First-principles data

## gaseous ScS⁺, singlet, cation of: scandium monosulfide
ωB97X-D3(BJ) results
zero-point energy: 0.042 eV
harmonic wavenumber: 675 cm-1

## gaseous SeOBr, name: bromooxoselenium
ωB97X-D3(BJ) results
zero-point energy: 0.094 eV

## gaseous TeOBr2⁻, doublet, anion of: dibromooxotellurium
ωB97X-D3(BJ) results
zero-point energy: 0.094 eV

## gaseous CoCl2(NMe3), name: dichloro(trimethylamine)cobalt
ωB97X-D3(BJ) results
zero-point energy: 3.441 eV

## gaseous SeO2(OH)⁻, singlet, anion of: hydroxodioxoselenium
ωB97X-D3(BJ) results
zero-point energy: 0.529 eV
lowest harmonic wavenumber: 213 cm-1
highest harmonic wavenumber: 3803 cm-1

## gaseous In(SiCl3)Cl2⁻, doublet, anion of: dichloro(trichlorosilyl)indium
ωB97X-D3(BJ) results
zero-point energy: 0.207 eV
lowest harmonic wavenumber: 20 cm-1
highest harmonic wavenumber: 536 cm-1

## gaseous Si(CH2tBu)Cl3⁻, doublet, anion of: trichloro(neopentyl)silane
ωB97X-D3(BJ) results
zero-point energy: 4.219 eV

## gaseous IrF3⁻, quartet, anion of: iridium trifluoride
ωB97X-D3(BJ) results
remark: a ground state's spin is unsure
zero-point energy: 0.127 eV

## gaseous Si(iBu)Cl2⁻, singlet, anion of: dichloro(isobutyl)silicon
ωB97X-D3(BJ) results
zero-point energy: 3.401 eV

## gaseous NbCl5⁻, doublet, anion of: niobium pentachloride
ωB97X-D3(BJ) results
zero-point energy: 0.159 eV
lowest harmonic wavenumber: 32 cm-1
highest harmonic wavenumber: 407 cm-1

## gaseous SiEtCl2, name: dichloro(ethyl)silicon
ωB97X-D3(BJ) results
zero-point energy: 1.898 eV

## gaseous GeF(OH)⁺, doublet, cation of: fluoro(hydroxo)germanium
ωB97X-D3(BJ) results
zero-point energy: 0.417 eV

## gaseous BCl2(OH)⁻, doublet, anion of: dichloro(hydroxy)borane
ωB97X-D3(BJ) results
remark: the ion is at best metastable
zero-point energy: 0.518 eV
lowest harmonic wavenumber: 201 cm-1
highest harmonic wavenumber: 3903 cm-1

## gaseous Ir(hfac), name: (hexafluoroacetylacetonato)iridium
ωB97X-D3(BJ) results
zero-point energy: 1.863 eV

## gaseous Hf(OMe)4(NHMe2), name: (dimethylamine)tetramethoxohafnium
ωB97X-D3(BJ) results
zero-point energy: 7.124 eV

## gaseous ScEtCl2⁺, doublet, cation of: dichloro(ethyl)scandium
ωB97X-D3(BJ) results
zero-point energy: 1.758 eV

## gaseous CrI⁻, septet, anion of: chromium monoiodide
ωB97X-D3(BJ) results
remark: a ground state's spin is unsure
zero-point energy: 0.010 eV
harmonic wavenumber: 156 cm-1

## gaseous NbOCl2⁺, singlet, cation of: dichlorooxoniobium
ωB97X-D3(BJ) results
zero-point energy: 0.167 eV

## gaseous Sb(SiH3)⁺, doublet, cation of: (silyl)antimony
ωB97X-D3(BJ) results
zero-point energy: 0.652 eV
lowest harmonic wavenumber: 222 cm-1
highest harmonic wavenumber: 2319 cm-1

## gaseous MoBr2(CO)4⁻, doublet, anion of: dibromotetracarbonylmolybdenum
ωB97X-D3(BJ) results
zero-point energy: 0.931 eV

## gaseous SnMe3(SMe)⁻, doublet, anion of: (methanethiolato)trimethyltin
ωB97X-D3(BJ) results
remark: the ion is at best metastable
zero-point energy: 3.918 eV

## gaseous SeMe2⁺, doublet, cation of: dimethylselenium
ωB97X-D3(BJ) results
zero-point energy: 2.021 eV

## gaseous Si(nBu)F3, name: butyltrifluorosilane
ωB97X-D3(BJ) results
zero-point energy: 3.622 eV

## gaseous La(tBu)Cl2, name: (tert-butyl)dichlorolanthanum
ωB97X-D3(BJ) results
zero-point energy: 3.299 eV

## gaseous SiF(NMe2)3⁺, doublet, cation of: tris(dimethylamino)fluorosilane
ωB97X-D3(BJ) results
zero-point energy: 6.890 eV

## gaseous TiCl3(OH)⁻, doublet, anion of: trichloro(hydroxo)titanium
ωB97X-D3(BJ) results
zero-point energy: 0.438 eV
lowest harmonic wavenumber: 82 cm-1
highest harmonic wavenumber: 3905 cm-1

## gaseous InMe2(NHtBu)⁺, doublet, cation of: (tert-butylamido)dimethylindium
ωB97X-D3(BJ) results
zero-point energy: 5.690 eV

## gaseous Fe(CO)4(NH3)⁺, doublet, cation of: amminetetracarbonyliron
ωB97X-D3(BJ) results
zero-point energy: 1.978 eV

## gaseous TaCl4(SMe)⁻, doublet, anion of: tetrachloro(methanethiolato)tantalum
ωB97X-D3(BJ) results
zero-point energy: 1.202 eV

## gaseous TiCp2Cl2⁺, doublet, cation of: dichlorobis(cyclopentadienyl)titanium
ωB97X-D3(BJ) results
zero-point energy: 4.731 eV

## gaseous Mn(iPr-amd)⁺, sextet, cation of: (N,N'-diisopropylacetamidinato)manganese
ωB97X-D3(BJ) results
zero-point energy: 6.694 eV

## gaseous Mo(O)H, name: hydridooxomolybdenum
ωB97X-D3(BJ) results
zero-point energy: 0.214 eV